Computed values

- calcium silver gold arsenide (Ca2AgAuAs2) (space group Pmma, orthorhombic): PBEsol total energy with respect to the P-6m2-ordered phase 3.458 meV per atom
- sodium silver gold telluride (Na2AgAuTe2) (space group Ama2, orthorhombic): r²SCAN total energy with respect to the P-6m2-ordered phase 4.246 meV per atom
- NbHfCS (space group P6_3mc, hexagonal): r2SCAN-L (remark: doubtful: it includes the strain energy of another functional's geometry) total energy with respect to the P-6m2-ordered phase 0.028 meV per atom